r2SCAN+rVV10 run on SrGe₂F₆(110) surface (C2/m), F-terminated, with Sr beneath, from the bulk band edges finished: ionization potential (IP) = 5.74 eV
r2SCAN run on Sc₂Sb(001) surface (P4/nmm), Sc-terminated, with Sb beneath finished: azimuthally averaged tensile surface stress = 0.3 N/m
r2SCAN run on double perovskite Sr₂MgMoO₆(001) surface (I4/m), MgMoO₄-terminated, with Sr₂O₂ beneath, from the bulk band edges finished: ionization potential (IP) = 6.36 eV
r2SCAN run on Ti₅TaO₁₂(110) surface (C2/m), O-terminated, with O and 2 Ti beneath finished: azimuthally averaged tensile surface stress = -1.0 N/m
r2SCAN+rVV10 run on PaHTeI (R3m) finished: M_tot (monolayer) = 1 μB per formula unit, monolayer thickness t (top to bottom atomic plane) = 4.18 Å, single-layer strain on separation from the parent crystal = 0.2 %, d_interlayer (bulk) = 7.53 Å, shortest interlayer contact = 4.09 Å
HSE06 run on ferroelectric SrBi₂Ta₂O₉, vanadium-for-tantalum substitution finished: double acceptor level (1-/2-) above Ev = 2.84 eV, double acceptor level (1-/2-) below Ec = 0.93 eV
r2SCAN+U+rVV10 run on CoPO₃F·3H₂O(11-1) surface (P-1), terminated by 2 O, with 2 H beneath finished: calculated electronic band gap of the surface = 3.54 eV
HSE06 run on Ag2CdSiSe2S2 (C2), Sr on Ag's site finished: donor level (1+/0) above Ev = 1.69 eV, donor level (1+/0) below Ec = 0.03 eV
r2SCAN run on Cu₃Si (Pmmn), Cu/Si site exchange, charge: 0 finished: energy cost of swapping two nearby atoms = 0.72 eV
r2SCAN+U run on BaDy₂NiO₅(100) surface (Immm), BaDy₂NiO₅-terminated, with BaDy₂NiO₅ beneath, from the bulk band edges (remark: 4f levels left out) finished: ionization potential (IP) = 3.98 eV
r2SCAN with HSE06 band edges run on K2NiF4-type Ca2GeO4 (I4/mmm), interstitial O (remark: further charges may be stable) finished: no-phonon line energy for hole trapping by the defect in charge state -2 = 2.67 eV, relaxation energy for hole capture in charge state -2 = 1.36 eV, average vibrational quantum for hole capture by a center of charge -2 = 36 meV, lower limit of the Huang-Rhys parameter for hole capture at q = -2 = 37.8, classical barrier for nonradiative hole capture in charge state -2 = 0.32 eV, PL peak position for radiative hole capture by the -2 charge state = 1.31 eV
r2SCAN+rVV10 run on In₃SeBr₇ (P3m1) finished: exfoliation energy per unit area = 12.7 meV/Å^2, layer exfoliation energy (ΔE_exf) = 60 meV/atom, vacuum level difference between the two sides of the monolayer = 0.02 eV, monolayer thickness t (top to bottom atomic plane) = 3.20 Å, single-layer strain on separation from the parent crystal = 0.0 %
HSE06 run on InGaZnO4 (P2/m), Li on Zn's site next to a vacancy of In, an ordered alloy (remark: Li_Zn–v_In can rearrange into a lower defect) finished: Eb (positive if bound) for (Li_Zn-V_In)′′′ formed from Li_Zn′ + V_In′′ = -0.18 eV
r2SCAN with HSE06 band edges run on K₄Er₃ScO₈ (R-3m), V_K defect, Wyckoff position 3a (0, 0, 0) (remark: further charges may be stable) finished: unpaired electron number in the q = 0 state = 1, unpaired electron number in the q = -1 state = 0.00
r2SCAN run on SrMg(111) surface (Pm-3m), Mg-terminated, with Sr beneath finished: work function Φ = 2.96 eV
HSE06 run on KTaS₅ (P2₁/c), O_S defect, 4e (0.2, 0.22, 0.81) finished: transition level (0/2-) above Ev = 1.80 eV, transition level (0/2-) below Ec = 0.63 eV
r2SCAN+rVV10 run on bismuthinite (Bi₂S₃) (Pnma) finished: minimum Bi–S interatomic distance = 2.61 Å
HSE06 run on 2H-MoSe₂, Br_Se defect finished: no-phonon line energy for hole trapping by the defect in charge state 0 = 0.96 eV, relaxation energy for hole capture in charge state 0 = 0.15 eV, average vibrational quantum for hole capture by a center of charge 0 = 27 meV, lower limit of the Huang-Rhys parameter for hole capture at q = 0 = 5.5, classical barrier for nonradiative hole capture in charge state 0 = 1.15 eV, PL peak position for radiative hole capture by the 0 charge state = 0.82 eV
HSE06 run on MgBe₂Se₃(33-1) surface (Cc), Se-terminated, with MgBe₂Se beneath, from the bulk band edges finished: ionization potential (IP) = 6.55 eV
r2SCAN+rVV10 with HSE06 band edges run on Sr2CaP2 (Ibam), La on Sr's site, in the growth that favours it most (remark: further charges may be stable) finished: E_form at the VBM (q = +1) = -0.44 eV, E_form at the VBM (q = -1) = 3.22 eV, E_form at the VBM (q = -2) = 5.37 eV
r2SCAN run on Zn0.5Mg0.5GeO3 (R-3), random alloy finished: E_f = -2.05 eV per atom
HSE06 run on zinc blende Si₀.₅Ge₀.₅, V_Ge defect, ordered alloy (remark: v_Ge(0) can rearrange into a lower defect; v_Ge(-1) can rearrange into a lower defect) finished: acceptor level (0/1-) above Ev = 0.52 eV, acceptor level (0/1-) below Ec = 0.57 eV
r2SCAN run on Hf₆PtAl₂(0001) surface (P-62m), Hf₃Al₂-terminated, with Hf₃Pt beneath and, on the other side, Hf₃Pt-terminated, with Hf₃Al₂ beneath finished: avg. surface energy γs = 2.07 J/m2, average tensile surface stress (τ11 + τ22)/2 = 2.0 N/m
r2SCAN run on β-AgAlO₂(100) surface, O-terminated, with AgAl beneath finished: change in distance of the outermost O atoms from the slab midplane on relaxation = -0.03 Å